platinum germanide (Pt3Ge) [#12], (1 1 0) surface, terminated by Pt2Ge over Pt
functional: r2SCAN
surface energy γ: 1.3 J/m2

MgV3O7 [Pnma], (110) surface, ending in O over V and 2 O
functional: r²SCAN+U
displacement of surface oxygen atoms away from the middle of the slab: -0.07 angstrom

CsCl-type LaZn [#221], (1 1 1) surface, terminated by a half layer of Zn over La
functional: r2SCAN
work function Φ: 2.9 eV

Ba-In-Sn compound Ba2InSn [#11], (1 0 0) surface, terminated by Sn over Ba, from the bulk band edges
functional: HSE06
ionization potential: 3.1 eV

Sr-Pd-In compound SrPdIn2 [#63], dilute Si dopant
functional: r2SCAN
remark: it replaces In; with a chemical potential of -0.63 eV for the replaced atom
solution enthalpy referenced to the pure solute element: -0.03 eV

ordered In0.25Al0.75Sb [#215], oxygen dopant on an antimony site, optimal growth conditions for forming the defect
functional: r²SCAN+rVV10 with HSE06 band edges
formation energy at the VBM for charge state +1: 2.97 eV
formation energy at the VBM for charge state 0: 3.57 eV
formation energy at the VBM for charge state -1: 3.76 eV
formation energy at the VBM for charge state -2: 5.51 eV
formation energy at the VBM for charge state -3: 7.31 eV

chalcopyrite BeGeN2, interstitial hydrogen atom
functional: r²SCAN with HSE06 band edges
remark: further charges may be stable
transition level (-/+) above E_v: 3.30 eV
transition level (-/+) below E_c: 1.16 eV

Cu2ZnSnSe3S [#1], (1 -1 0) surface, terminated by ZnSe over CuSe, from the bulk band edges
functional: HSE06
electron affinity: 5.2 eV

lanthanum zirconium nickel germanide (LaZrNi2Ge2) [#164], (0001) surface, terminated by Ge over Ni
functional: r2SCAN
work function Φ: 5.0 eV

magnesium tin phosphide (MgSnP2) [#122], antimony dopant on a tin site
functional: HSE06
donor level (0/+) above E_v: 1.64 eV
donor ionization energy (0/+): 0.46 eV
acceptor ionization energy (-/0): 2.00 eV
acceptor level (-/0) below E_c: 0.09 eV

KAu(IO3)4 [#5], fluorine dopant on an oxygen site, 4c site at fractional coordinates (0.03, 0.43, 0.2), chemical potentials from the compound's predicted decomposition products
functional: r²SCAN with HSE06 band edges
remark: further charges may be stable
formation energy (E_F = E_g/2): 0.35 eV

monoclinic HfO2 [P21/c], C on O's site next to F on O's site
functional: r2SCAN
remark: C_O–F_O(+5) may not be converged
transition level (4+/5+) above E_v: 1.38 eV